formula, space group, case, theory, remark, result
zirconium tin selenide (ZrSnSe4), P2/m, "isolated sheet, 1-layer", optB88-vdW, -, work function Φ 6.07 eV
hP12-WB2, P63/mmc, "neutral W vacancy, 48-atom cell", GGA-PBEsol, -, mean radial shift ⟨Δr⟩ of the defect's first neighbours (negative if inward) -0.048 Å; maximum host-atom displacement 0.097 Å
WSTe, P-3m1, "isolated sheet, 3-layer stack", GGA-PBE, doubtful: the gap is so narrow that the bands may be inverted, hole effective mass (harmonic mean over directions) 0.454 m_e
ZrSc2As2Se2, Pmmm, "substitutional phosphorus impurity at the selenium site (P_Se) (next to 2 Sc and 2 Zr), sublattice concentration 1/8", GGA-PBE, -, electronic DOS in a window of about ±0.4 eV centered on the Fermi energy 0.392 states/eV per atom